When Bi migration by the vacancy mechanism in IrAl [Pm-3m] (on Ir's site, paired with a vacancy of Ir) is calculated with r2SCAN meta-GGA (remark: this method missed its lab check; the ideal crystal is unstable in this method; may not be converged with the cell's size; an upper bound), the extrinsic diffusion activation energy (fixed vacancy concentration) is 3.78 eV.